Simulation summary

When diffusion of interstitial vanadium in monoclinic HfO2 (path: the lowest for long-range travel along one line, charge +2) is calculated with PBEsol (remark: a rival form or path lies close; not checked against measurements), the migration volume (positive if pressure raises the barrier) is 9.6 Å3.

We ran PBEsol on diffusion of interstitial zinc in C (Fd-3m, #227) (path: the lowest for long-range travel, charge +2) (remark: the same calculation in r2SCAN missed its lab check) and found that its migration volume (positive if pressure raises the barrier) is 1.3 Å3, its rate of change of the diffusion barrier with equibiaxial tensile strain in the (001) plane is -64 meV/%, its minimum strain derivative of the migration barrier over orientations, uniaxial stress along [110] (tensile strain positive) is -140 meV/% and its max. dE_m/dε over orientations (uniaxial stress ∥ [110], tensile ε > 0) is 77 meV/%.

When Ti migration by the interstitial mechanism in diamond cubic Si (Fd-3m) (path: the lowest for long-range travel, charge 0) is calculated with r2SCAN (remark: an unconfirmed saddle; this method missed its lab check), the migration volume (positive if pressure raises the barrier) is 10.2 Å3, the dE_m/dε for in-plane biaxial strain, (001) plane (ε > 0 in tension, min. over orientations) is -96 meV/%, the highest slope of migration energy vs. tensile biaxial strain in the (001) plane among hop orientations is -41 meV/%, the minimum strain derivative of the migration barrier over orientations, uniaxial stress along [110] (tensile strain positive) is -103 meV/% and the max. dE_m/dε over orientations (uniaxial stress ∥ [110], tensile ε > 0) is 12 meV/%.

When migration of the F_O–V_O pair in β-Ga2O3 (path: the lowest for long-range travel along one line, charge +1) is calculated with HSE06 (remark: a rival form or path lies close; not checked against measurements), the migration volume (positive if pressure raises the barrier) is 4.2 Å3, the rate of change of the diffusion barrier with equibiaxial tensile strain in the (001) plane is -120 meV/% and the dE_m/dε (uniaxial stress ∥ [100], tensile ε > 0) is 116 meV/%.

We ran r2SCAN on diffusion of interstitial germanium in 3C-SiC (path: the lowest for long-range travel, charge 0) (remark: a rival form or path lies close; not checked against measurements) and found that its migration volume (positive if pressure raises the barrier) is -4.8 Å3, its dE_m/dε for in-plane biaxial strain, (001) plane (ε > 0 in tension, min. over orientations) is 69 meV/%, its highest slope of migration energy vs. tensile biaxial strain in the (001) plane among hop orientations is 136 meV/%, its minimum strain derivative of the migration barrier over orientations, uniaxial stress along [110] (tensile strain positive) is -100 meV/% and its max. dE_m/dε over orientations (uniaxial stress ∥ [110], tensile ε > 0) is 176 meV/%.